| Crystal | Case | Method | Remark | C_Q(¹⁷O) [MHz] | η_Q |
|---|---|---|---|---|---|
| amorphous InGaZnO4 quenched at 3 K/ps | O atom (bonded to 1 In, 1 Ga and 1 Zn; 3.91 Å from the defect) at interstitial H (charge -1; as a hydroxyl; nearest metals Ga at 2.3 Å, Zn at 2.5 Å, Zn at 2.6 Å, In at 3.0 Å and Zn at 3.1 Å) | r²SCAN | such values missed their lab check; a learned potential made the glass; it may ionize in a larger cell; metals trap two of the electrons, and in HSE06 such forms are almost never as stable as charge +1 | 5.58 | 0.34 |